DFT results

alpha-cristobalite SiO2 (101) surface carrying 4.9 × 10¹⁴ single silanols/cm², band of the skeletal bend at C bonded to three C and Ru (2 modes per cell) at the reacting site before the step O-Ru(EtCp)* + N2H4 → O-Ru(NHNH2)* + EtCpH (earlier: Ru(EtCp)(dmpd) binds at O-H and loses dmpd as Hdmpd; dmpd = 2,4-dimethylpentadienyl), cell area 1.6 nm² | r²SCAN+rVV10 | share of the named motion in the band: 28 %